First-principles data

Compound  System  Functional  Remark  BE(Rh 3d5/2) relative to the Fermi edge with single-line experimental calibration [eV]  ΔEB(Rh 3d5/2) relative to the substrate line [eV]
Rh(111) (clean surface)  surface Rh atom (bonded to 9 Rh, and to Mo of the adsorbate; 0.1 Å above the adsorbate-free surface's top heavy atom; one of 3 alike) beside the adsorbed product of the step MoO2Cl* → MoO2* + Cl* (earlier: MoO2Cl2 dissociates at its bond to Cl), 1.01 nm⁻² coverage  RPBE ΔSCF on r²SCAN+rVV10 geometries  its lab check passed, but had no case like this; the product may have lower forms  307.07  -0.15